crystal  case  theory  remark  result
wz-Al$_{0.83}$Sc$_{0.17}$N with a cation-site Gd concentration of 4.17%  0 GPa, Al$_{38}$Sc$_{8}$Gd$_{2}$N$_{48}$ quasirandom supercell, single configuration, one polar domain  PBEsol  not checked against measurements  second-order elastic constant C11 309 GPa; second-order elastic constant C12 140 GPa; second-order elastic constant C13 123 GPa; second-order elastic constant C33 252 GPa; second-order elastic constant C44 93 GPa
wurtzite-type ZnO containing In at 12.5% of cation sites and charge-balancing cation vacancies at 6.25% of cation sites  0 GPa, Zn$_{39}$In$_{6}$O$_{48}$ quasirandom supercell, single configuration, one polar domain  LDA  not checked against measurements; the gap is narrow, which makes responses unsure  second-order elastic constant C11 175 GPa; second-order elastic constant C12 110 GPa; second-order elastic constant C13 91 GPa; second-order elastic constant C33 163 GPa; second-order elastic constant C44 34 GPa
wz-Al$_{0.75}$Sc$_{0.25}$N with a cation-site Lu concentration of 2.08%  0 GPa, Al$_{35}$Sc$_{12}$LuN$_{48}$ quasirandom supercell, single configuration, one polar domain  r2SCAN  not checked against measurements  second-order elastic constant C11 324 GPa; second-order elastic constant C12 144 GPa; second-order elastic constant C13 127 GPa; second-order elastic constant C33 247 GPa; second-order elastic constant C44 104 GPa
Mg-Sn co-doped wurtzite GaN with 8.33% Mg and 8.33% Sn on the cation sites  0 GPa, Ga$_{40}$Mg$_{4}$Sn$_{4}$N$_{48}$ quasirandom supercell, single configuration, one polar domain  r2SCAN  not checked against measurements  second-order elastic constant C11 331 GPa; second-order elastic constant C12 125 GPa; second-order elastic constant C13 93 GPa; second-order elastic constant C33 348 GPa; second-order elastic constant C44 89 GPa
wurtzite GaN with Ca on 16.7% of the cation sites and Hf on 16.7% of the cation sites  stress-free, one quasi-random Ga32Ca8Hf8N48 cell, single domain  LDA  not checked against measurements  second-order elastic constant C11 250 GPa; second-order elastic constant C12 130 GPa; second-order elastic constant C13 118 GPa; second-order elastic constant C33 221 GPa; second-order elastic constant C44 65 GPa
wurtzite ZnO with Mg on 50% of the cation sites  (0001) film at -1% biaxial strain, one quasi-random Zn24Mg24O48 cell, single domain  LDA  not checked against measurements  second-order elastic constant C11 214 GPa; second-order elastic constant C12 128 GPa; second-order elastic constant C13 113 GPa; second-order elastic constant C33 213 GPa; second-order elastic constant C44 42 GPa
wurtzite-type Al$_{0.75}$Sc$_{0.25}$N containing Zr at 6.25% of cation sites and charge-balancing cation vacancies at 2.08% of cation sites  film orientation (0001), +3% biaxial strain, single quasi-random Al$_{32}$Sc$_{12}$Zr$_{3}$N$_{48}$ supercell, mono-domain  r2SCAN  not checked against measurements  second-order elastic constant C11 275 GPa; second-order elastic constant C12 126 GPa; second-order elastic constant C13 122 GPa; second-order elastic constant C33 144 GPa; second-order elastic constant C44 124 GPa
wurtzite GaN with Zn on 8.33% of the cation sites and Si on 8.33% of the cation sites  (0001) film at +2% biaxial strain, one quasi-random Ga40Zn4Si4N48 cell, single domain  LDA  not checked against measurements  second-order elastic constant C11 326 GPa; second-order elastic constant C12 107 GPa; second-order elastic constant C13 94 GPa; second-order elastic constant C33 359 GPa; second-order elastic constant C44 97 GPa
wurtzite GaN with Sr on 12.5% of the cation sites and Ge on 12.5% of the cation sites  stress-free, one quasi-random Ga36Sr6Ge6N48 cell, single domain  r2SCAN  not checked against measurements  second-order elastic constant C11 268 GPa; second-order elastic constant C12 119 GPa; second-order elastic constant C13 92 GPa; second-order elastic constant C33 293 GPa; second-order elastic constant C44 73 GPa
wurtzite AlN with Ca on 8.33% of the cation sites and Zr on 8.33% of the cation sites  (0001) film at -1% biaxial strain, one quasi-random Al40Ca4Zr4N48 cell, single domain  LDA  not checked against measurements  second-order elastic constant C11 331 GPa; second-order elastic constant C12 152 GPa; second-order elastic constant C13 126 GPa; second-order elastic constant C33 299 GPa; second-order elastic constant C44 89 GPa
wurtzite ZnO with Ga on 8.33% of the cation sites and compensating vacancies on 4.17% of the cation sites  stress-free, one quasi-random Zn42Ga4O48 cell, single domain  r2SCAN+rVV10  not checked against measurements  second-order elastic constant C11 191 GPa; second-order elastic constant C12 117 GPa; second-order elastic constant C13 102 GPa; second-order elastic constant C33 196 GPa; second-order elastic constant C44 36 GPa
polar orthorhombic (Pca21) ZrO2 with Ge on 6.25% of the cation sites  (111) film at -2% biaxial strain, one quasi-random Zr30Ge2O64 cell, single domain, axis 1 the long one and 3 along the polarization as counted from fluorite  PBEsol  not checked against measurements  second-order elastic constant C11 342 GPa; second-order elastic constant C22 361 GPa; second-order elastic constant C33 364 GPa; second-order elastic constant C23 126 GPa; second-order elastic constant C13 115 GPa; second-order elastic constant C12 138 GPa
polar orthorhombic (Pca21) HfO2 with Ce on 6.25% of the cation sites  (111) film at +2% biaxial strain, one quasi-random Hf30Ce2O64 cell, single domain, axis 1 the long one and 3 along the polarization as counted from fluorite  r2SCAN  not checked against measurements  second-order elastic constant C11 266 GPa; second-order elastic constant C22 380 GPa; second-order elastic constant C33 376 GPa; second-order elastic constant C23 115 GPa; second-order elastic constant C13 66 GPa; second-order elastic constant C12 96 GPa
scandium-doped ZrO$_{2}$ in the polar Pca2_1 phase, Sc on 6.25% of cation sites with compensating V_O on 1.56% of O sites  film orientation (001), biaxial strain +1%, alloy model: one Zr$_{30}$Sc$_{2}$O$_{63}$ SQS, domain state: single, tensor axes: 1 = long axis, 3 = P direction from the fluorite reference  LDA  not checked against measurements  second-order elastic constant C11 352 GPa; second-order elastic constant C22 376 GPa; second-order elastic constant C33 360 GPa; second-order elastic constant C23 125 GPa; second-order elastic constant C13 115 GPa; second-order elastic constant C12 136 GPa
wz-AlN with a cation-site Gd concentration of 33.3%  film orientation (0001), -2% biaxial strain, single quasi-random Al$_{32}$Gd$_{16}$N$_{48}$ supercell, mono-domain  PBEsol  not checked against measurements  second-order elastic constant C11 237 GPa; second-order elastic constant C12 129 GPa; second-order elastic constant C13 124 GPa; second-order elastic constant C33 250 GPa; second-order elastic constant C44 50 GPa
Zn-Hf co-doped wurtzite GaN with 8.33% Zn and 8.33% Hf on the cation sites  film orientation (0001), 0% biaxial strain, single quasi-random Ga$_{40}$Zn$_{4}$Hf$_{4}$N$_{48}$ supercell, mono-domain  LDA  not checked against measurements  second-order elastic constant C11 332 GPa; second-order elastic constant C12 141 GPa; second-order elastic constant C13 112 GPa; second-order elastic constant C33 340 GPa; second-order elastic constant C44 84 GPa
wurtzite Al$_{0.75}$Sc$_{0.25}$N with substitutional Mg on 18.8% of cations, charge-compensated by N vacancies on 6.25% of the N sublattice  0 GPa, Al$_{27}$Sc$_{12}$Mg$_{9}$N$_{45}$ quasirandom supercell, single configuration, one polar domain  r2SCAN+rVV10  not checked against measurements  second-order elastic constant C11 255 GPa; second-order elastic constant C12 133 GPa; second-order elastic constant C13 113 GPa; second-order elastic constant C33 77 GPa; second-order elastic constant C44 98 GPa
wurtzite Al0.67Sc0.33N with Be on 2.08% of the cation sites and O on 2.08% of the anion sites  stress-free, one quasi-random Al31Sc16BeN47O cell, single domain  PBEsol  not checked against measurements  second-order elastic constant C11 286 GPa; second-order elastic constant C12 142 GPa; second-order elastic constant C13 127 GPa; second-order elastic constant C33 180 GPa; second-order elastic constant C44 95 GPa
wurtzite AlN with Mg on 25% of the cation sites and Si on 25% of the cation sites  stress-free, one quasi-random Al24Mg12Si12N48 cell, single domain  r2SCAN+rVV10  not checked against measurements  second-order elastic constant C11 359 GPa; second-order elastic constant C12 131 GPa; second-order elastic constant C13 106 GPa; second-order elastic constant C33 336 GPa; second-order elastic constant C44 111 GPa
w-GaN with 41.7% Sc on the cation sublattice, ordered as complete columns parallel to c  unstrained single-domain Ga$_{28}$Sc$_{20}$N$_{48}$ supercell  r2SCAN+rVV10  not checked against measurements  second-order elastic constant C11 278 GPa; second-order elastic constant C12 147 GPa; second-order elastic constant C13 127 GPa; second-order elastic constant C33 215 GPa; second-order elastic constant C44 79 GPa
wurtzite AlN with Zn on 8.33% of the cation sites and Si on 8.33% of the cation sites  stress-free, one quasi-random Al40Zn4Si4N48 cell, single domain  HSE06  not checked against measurements  second-order elastic constant C11 395 GPa; second-order elastic constant C12 139 GPa; second-order elastic constant C13 109 GPa; second-order elastic constant C33 376 GPa; second-order elastic constant C44 117 GPa
polar Pca2₁ phase of ZrO$_{2}$ with 6.25 cat.% In and 6.25 cat.% Ta  0 GPa, Zr$_{28}$In$_{2}$Ta$_{2}$O$_{64}$ quasirandom supercell, single configuration, single domain, 1-axis on the long axis, 3-axis on the polarization vector as defined from cubic fluorite  LDA  not checked against measurements  second-order elastic constant C11 386 GPa; second-order elastic constant C22 387 GPa; second-order elastic constant C33 368 GPa; second-order elastic constant C23 133 GPa; second-order elastic constant C13 122 GPa; second-order elastic constant C12 161 GPa
wurtzite AlN with Li on 8.33% of the cation sites and Ti on 16.7% of the cation sites  stress-free, one quasi-random Al36Ti8Li4N48 cell, single domain  r2SCAN  not checked against measurements  second-order elastic constant C11 332 GPa; second-order elastic constant C12 131 GPa; second-order elastic constant C13 113 GPa; second-order elastic constant C33 261 GPa; second-order elastic constant C44 103 GPa
anion-doped polar o-ZrO$_{2}$ with 3.12% of the anion sites occupied by N and 1.56% of the O sites vacant as charge compensation  (001) film, ε$_{biaxial}$ = -2%, Zr$_{32}$O$_{61}$N$_{2}$ per cell, monodomain, long axis ∥ x_1, P (vs. fluorite) along +x_3  r2SCAN  not checked against measurements  second-order elastic constant C11 428 GPa; second-order elastic constant C22 395 GPa; second-order elastic constant C33 419 GPa; second-order elastic constant C23 152 GPa; second-order elastic constant C13 133 GPa; second-order elastic constant C12 192 GPa